Crystal, Space group, System, Functional, Remark, Result
Bi3AsSe6, -, "nanosheet, +1.2% uniaxial strain along the shortest lattice vector", PBE0@PBE, doubtful, valence band maximum below the vacuum level 6.52 eV
monoclinic InB2N2Sb, Cm, -, DFT (r2SCAN), doubtful: it includes the strain energy of another functional's geometry, ΔHf -0.21 eV per atom